Computed values

ThMnAsN [P4/nmm] by r2SCAN meta-GGA => compression modulus 81 GPa